HSE06 run on ordered GeSe0.25S0.75 in P-1, #2, Sc on the Ge site, an ordered alloy, on the 2i site with 3 S neighbours at a mean 2.44 Å finished: distance from the Sc atom to its nearest neighbour, S (charge +1) = 2.49 Å, displacement of the Sc atom from the lattice site (charge +1) = 0.38 Å, distance from the Sc atom to its nearest neighbour, S (charge 0) = 2.54 Å, displacement of the Sc atom from the lattice site (charge 0) = 0.48 Å